[binary-encounter-Bethe (BEB) theory on G0W0 levels//ωB97X-D3(BJ)] gaseous GaCl2(hmds), name: (bis(trimethylsilyl)amido)dichlorogallium (remark: this method missed its lab check): maximum total electron-impact ionization cross section = 36.8 Å²
[PBEsol on HSE06 geometries] alpha-Al2O3 (R-3c), Hg on Al's site, charge +1, spin 1, about C3 symmetry, nucleus: Al with 6 O at 1.82 to 1.97 Å, 2.9 Å from the atom with the most spin, mean of 3 alike: aluminum-27 nuclear quadrupole coupling eQV_zz/h = -2.80 MHz, atomic spin population (Voronoi partitioning) = -0.003 electrons
[RPBE//r2SCAN+rVV10] otherwise clean germanium(111)-2×2 with adatoms, reaction Cl* + H* → HCl(g) (recombinative desorption) at an adatom and the nearest rest atom (Ge-Cl and Sn-H), in-plane supercell area 1.66 nm² (remark: not checked against measurements): reaction energy including product desorption = 0.55 eV, reaction energy to the adsorbed products, before desorption = 0.54 eV, desorption energy E_des (gaseous product) = 0.01 eV
[HSE06] Si4O5N2 film on the Si(001) substrate, O atom (bonded to 2 Si at 1.61 to 1.65 Å with an angle of 153°; 2.4 Å from the defect's centre; 0.3 Å into the amorphous Si4O5N2 from the interface) at interstitial H (charge -1; 1.0 Å into the Si from the interface) in a stack (remark: one small model of the interface; a bond of the stack has broken): ground-state intrinsic atomic orbital charge q_IAO of O = -0.91 e
[transition-state theory with Eckart tunneling on r2SCAN-D4//ωB97X-D3(BJ)] gas-phase reaction SiBr4 + CH3SH → SiBr3SCH3 + HBr (remark: the same calculation in ωB97M-V missed its lab check on rates; part of the path wasn't followed, so the barrier may be higher): log₁₀[k∞(100 °C)/(cm³ molec⁻¹ s⁻¹)] = -27.6, log₁₀[k∞(200 °C)/(cm³ molec⁻¹ s⁻¹)] = -24.8, log₁₀[k∞(300 °C)/(cm³ molec⁻¹ s⁻¹)] = -22.9, log₁₀[k∞(400 °C)/(cm³ molec⁻¹ s⁻¹)] = -21.6
[harmonic transition-state theory on RPBE//rev-vdW-DF2] Ir(CH2CHCH2)(CO)3(ads) → Ir(CH2CCH2)(CO)3(ads) + H(ads) on Ir(211) at a CH2CHCH2 precoverage of 2.2 nm⁻², slab cell with a surface area of 1.82 nm² (remark: it may split as it lands; may be too fast, as any rise to the separated fragments isn't counted): log10 of the rate constant of the forward reaction in s⁻¹ at 200 °C = 4.2, log10 of the rate constant of the forward reaction in s⁻¹ at 300 °C = 5.5, log10 of the rate constant of the forward reaction in s⁻¹ at 400 °C = 6.5
[PBEsol ΔSCF on HSE06 geometries] a-HfO2/a-Al2O3 stack, O atom (bonded to 2 Hf at 1.93 to 1.96 Å with an angle of 151°; 4.8 Å from the defect's centre; 4.7 Å into the amorphous HfO2 from the interface) at an O vacancy (charge 0; 0.5 Å into the amorphous HfO2 from the interface) in a stack (remark: atoms' shifts narrowly missed their lab check; one small model of the interface): O 1s XPS peak shift toward higher binding energy from the average position inside the amorphous HfO2 before the defect is introduced = -0.38 eV, oxygen 1s chemical shift excluding final-state screening, referred to the average photoemission line inside the amorphous HfO2 film without the defect = -0.38 eV, final-state contribution to the O 1s core-level shift relative to the mean line inside defect-free amorphous HfO2 = 0.00 eV
[r2SCAN on HSE06 geometries] wurtzite GaN (P63mc), Ca on Ga's site next to Mn on Ga's site, charge -1, spin 2, about Cs symmetry, nucleus: Ga with 4 N at 1.90 to 1.96 Å, 3.29 Å from the atom with the most spin, mean of 2 alike (remark: the isotropic part lacks core polarization; in a test radical the isotropic part was over 25% off the all-electron value): A_iso(⁶⁹Ga) = 13.8 MHz, axial hyperfine coupling constant b of ⁶⁹Ga (with A∥ = a + 2b) = 0.72 MHz
[RPBE on r2SCAN geometries] Ta2C (P-3m1), Re migration by the vacancy mechanism, on Ta's site, paired with a vacancy of Ta, rich limits set by the pure elements or spontaneous vacancies, ignoring other compounds (remark: the same calculation in r2SCAN missed its lab check; a structure wasn't relaxed in its final electronic state; diffusion in real samples may be far faster): Q with thermal equilibrium vacancies (Ta-rich limit) = 8.70 eV, Q with thermal equilibrium vacancies (C-rich limit) = 7.71 eV
[rev-vdW-DF2] Ir(CH2CHCH) adsorbed on Si-terminated IrSi(011) (axes b < a < c) precovered with 15.3 Si per nm², slab cell with a surface area of 1.57 nm² (remark: the surface itself rearranges; the layer is metastable): closest Ir(ads)–Si(surf) contact = 2.42 Å, nearest-neighbour distance from adsorbate Ir to surface Ir = 3.01 Å, closest C(ads)–Si(surf) contact = 1.85 Å, longest intra-adsorbate C-H bond length = 1.11 Å, maximum C–C bond distance in the adsorbate = 1.49 Å, d(Ir–C) in the adsorbate = 2.19 Å
[ωB97X-D3(BJ)] reactant complex of the gas-phase oxidative addition MoHCp(CO)2 + SiH2Cl2 → MoH(SiH2Cl)CpCl(CO)2, total electron spin 0: H-Si Mayer bond order (extra bond between the reactants) = 0.31, Hirshfeld charge of the first reactant fragment = 0.22 e
[HSE06 on r2SCAN+rVV10 geometries] antipolar orthorhombic (Pbca) ZrO2 with La on 6.25% of the cation sites and compensating vacancies on 1.56% of the O sites, clamped to the polar phase's (111) plane at +2% biaxial strain, in its own lowest orientation, one quasi-random Zr30La2O63 cell (remark: not checked against measurements): offset of the highest occupied level from that of the polar Pca2_1 film, aligned at the anions = -0.06 eV, CBO with respect to the polar Pca21 film, aligned at the anions = 0.26 eV